First-principles data

compound  symmetry  method  volume per atom [Å³ per atom]
Cu$_{2}$NiWS$_{6}$  No. 13  r2SCAN+rVV10  17
Bi3NiO6  P-1  r2SCAN+U+rVV10  14
Sc$_{6}$TcO$_{12}$  No. 148  r2SCAN meta-GGA  11
Ca$_{2}$TiSe$_{4}$  No. 71  r2SCAN meta-GGA  24
Li$_{6}$Mn$_{2}$ON$_{2}$S  No. 160  r2SCAN meta-GGA  11
VH  No. 66  r2SCAN meta-GGA  8
CsBiMoSe$_{5}$  No. 1  r2SCAN meta-GGA  34
VMoCoAgZnSi  No. 1  r2SCAN meta-GGA  14